Q: What does r²SCAN+rVV10//rev-vdW-DF2 give for Ni(dmap)2 adsorbed on Ni/Si-terminated NiSi(111) precovered with 13.0 Si per nm² (1.54 nm² cell, dmap: 1-dimethylamino-2-propoxide) (remark: the same calculation in rev-vdW-DF2 missed its lab check on clean surfaces; an adsorbed state may be short-lived; the search may have missed a lower arrangement of the layer; the clean surface was searched harder than the layer; it binds differently on the clean surface)?
A: The change in adsorption energy from the clean surface (positive if weaker) is 3.18 eV.

Task: estimate the LAK ΔSCF on r²SCAN geometries result for an In atom (with a share of the trapped electrons; neighbours O at 2.17 and 2.18 Å; nearest metal In at 3.08 Å; 2.49 Å from the defect) at an O vacancy holding one H (charge -1; as H on metal; the missing O was bonded to 2 In and 1 Ga; nearest metals Ga at 1.6 Å, In at 2.4 Å, In at 2.5 Å, Ga at 3.2 Å and Ga at 3.4 Å) in amorphous In-Ga-O with In:Ga = 1:2 (remark: not checked against measurements; a learned potential made the glass; metals trap two of the electrons, and in HSE06 such forms are almost never as stable as charge +1; includes a lasting rearrangement of the glass; without the cell's charged background, about 0.2 eV higher per unit of positive charge).
Answer: core-level In 3d binding-energy shift (relative to its element's mean in the defect-free film) -0.33 eV

Q: What does HSE06 ΔSCF on r²SCAN+rVV10 geometries give for an O atom (in C5H7O2; bonded to C, and to 3 La of the surface) of reacted acetylacetone (enol) (split into C5H7O2 (on La) and H (on O)) on La₂O₃(0001) (hexagonal phase, clean surface) (surface coverage 0.83 nm⁻²) (remark: its lab check passed, but had no case like this; other products may be lower; a little less sure, as it converged slowly)?
A: The core-level O 1s binding energy (from the vacuum level of the adsorbate-free surface, calibrated to one measured line) is 536.11 eV.

Q: What does optB88-vdW on rev-vdW-DF2 geometries give for an ordered monolayer of the sulfonic acid C6H6O3S (R-SO3H → RSO3* + H*, R = phenyl, H* on a surface anion) on pristine (110) face of RuO₂ (1-molecule cell, 2.55 molecules/nm²) (remark: this kind of calculation missed its lab check; r2SCAN+rVV10's magnetism here may be an artefact; such changes were mostly too negative; noisy by about 0.05 eV; without spin, though the layer may be magnetic)?
A: The change in work function on coating is -0.63 eV.

Task: estimate the DFT (r2SCAN) result for a Zn atom (bonded to 5 O; 2.70 Å from the defect) at interstitial H (charge -1; as a hydroxyl; nearest metals Zn at 2.6 Å, Zn at 2.6 Å, Zn at 2.6 Å, Ga at 2.7 Å and Zn at 2.7 Å) in non-crystalline In–Ga–Zn oxide with [In]:[Ga]:[Zn] = 1:3:6 (remark: such values missed their lab check; a learned potential made the glass; metals trap two of the electrons, and in HSE06 such forms are almost never as stable as charge +1; includes a lasting rearrangement of the glass).
Answer: quadrupole coupling C_Q of ⁶⁷Zn -14.1 MHz and field-gradient asymmetry η 0.48

Task: estimate the r²SCAN+rVV10 result for the reaction O-H* + InMe2Cl → O-InMeCl* + CH4 (first ligand exchange) on hydroxylated bixbyite In₂O₃(111) with 3.4 bridging OH/nm² (periodic surface cell, 1.78 nm²).
Answer: zero-point correction to the activation barrier (from the adsorbed state) -0.14 eV, zero-point correction to the transition-state energy (relative to the separated reactants) -0.07 eV, zero-point correction to the adsorption energy before reaction 0.07 eV and zero-point correction to the reaction energy (from the separated reactants to the separated products) 0.02 eV

Q: What does DFT (r2SCAN) give for an O atom (bonded to 1 Ga and 3 Zn; 2.89 Å from the defect) at interstitial H (charge +1; as a hydroxyl; nearest metals Ga at 2.5 Å, Zn at 2.6 Å, Zn at 2.7 Å, Ga at 2.8 Å and Zn at 3.0 Å) in amorphous Ga-Zn oxide (Ga:Zn = 1:2) (remark: not checked against measurements; a learned potential made the glass; includes a lasting rearrangement of the glass; without the cell's charged background, about 0.2 eV higher per unit of positive charge; with the core hole its sign may differ)?
A: The initial-state O 1s binding-energy shift (relative to its element's mean in the defect-free film) is 0.41 eV and the initial-state O 1s binding-energy shift (relative to the same atom without the defect) is 0.14 eV.

Q: What does hybrid DFT (HSE06) give for an O vacancy with added F near the interface of SiO2 on the polar faces of GaN (1.4 Å into the amorphous SiO2 from interface 2, the N face, (000-1), of GaN against SiO2) (remark: one site in one model; a metastable level; its depth differs with its charge; this method missed its lab check)?
A: The transition level above valence band of GaN (0/-1) is 2.92 eV.